DFT results

ωB97M-V//ωB97X-D3(BJ) predicts that gas-phase ion-pair production with cation rearrangement (e⁻ + TiH2F2 → TiH2F⁺ + F⁻ + e⁻) (remark: not checked against measurements; unsure, as CCSD(T) disagrees) has a thermochemical reaction threshold ΔE(0 K) of 10.14 eV.
rev-vdW-DF2 predicts that rhombohedral boron subnitride B13N2 (remark: not checked against measurements; has imaginary modes; its phonons are doubtful) has a formation free energy at 200 °C with harmonic phonons, referenced to α-boron and gaseous N2 at 1 bar of -0.177 eV/atom, a formation free energy at 300 °C with harmonic phonons, referenced to α-boron and gaseous N2 at 1 bar of -0.167 eV/atom and a formation free energy at 400 °C with harmonic phonons, referenced to α-boron and gaseous N2 at 1 bar of -0.157 eV/atom.
PBEsol ΔSCF on r2SCAN+rVV10 geometries gives a surface Cu atom (bonded to 12 Cu; 3.4 Å below the surface's top heavy atom; one of 16 alike) of Cu(100), with half a layer of Cl in fourfold hollows (c(2×2)) a Cu 2p3/2 core-level binding energy (CLBE, Fermi-level reference, aligned to one measured peak) of 932.74 eV and a binding energy offset of the copper 2p3/2 photoemission peak from the substrate's own peak of -0.07 eV.
harmonic transition-state theory on rev-vdW-DF2 gives the reaction SiOH* → OH* + Si* on Ru(10-15) (remark: this method missed its lab check on barriers) a log10 of the forward rate coefficient in s⁻¹ at 200 °C of 2.5, a log10 of the forward rate coefficient in s⁻¹ at 300 °C of 4.3, a log10 of the forward rate coefficient in s⁻¹ at 400 °C of 5.5 and a lg(k_rev/s⁻¹) at 300 °C, site-normalised, unit coverages of 4.5.
HSE06 on r2SCAN+rVV10 geometries gives zinc blende Al0.75Sc0.25N with In on 12.5% of the cation sites (stress-free, one quasi-random Al30Sc12In6N48 cell) (remark: not checked against measurements) an energy difference from the wurtzite phase, E − E_wurtzite of 89.0 meV per formula unit.
CCSD(T)//ωB97X-D3(BJ) predicts that the gas-phase ion-pair formation e⁻ + GaCl2(NH2) → GaCl(NH2)⁺ + Cl⁻ + e⁻ (remark: not checked against measurements) has a thermochemical reaction threshold ΔE(0 K) of 8.31 eV.
LAK ΔSCF on r2SCAN geometries gives an O atom (of a hydroxyl; neighbours Zn at 1.96 Å (which has 4 O), Zn at 2.01 Å (4 O); H at 0.967 Å; 0.97 Å from the defect) at interstitial H (charge -1; as a hydroxyl; nearest metals Zn at 2.4 Å, Zn at 2.4 Å, Ga at 2.7 Å, In at 3.0 Å and Zn at 3.4 Å) in a-InGaZnO4 at a low density of 5.24 g/cm³ (remark: a learned potential made the glass; metals trap two of the electrons, and in HSE06 such forms are almost never as stable as charge +1; includes a lasting rearrangement of the glass; without the cell's charged background, about 0.2 eV higher per unit of positive charge) an O 1s binding energy relative to the average for oxygen in the defect-free film of 0.71 eV.
RPBE on r2SCAN+rVV10 geometries gives Ti single atom on defective free-standing 1H-MoTe2 monolayer with one missing Mo atom (remark: not checked against measurements; the top is a crossing of two electronic states; a trap on the path costs more to leave; leaving the opening costs more) an E_b for penetration through the sheet, from the landing site of 0.12 eV.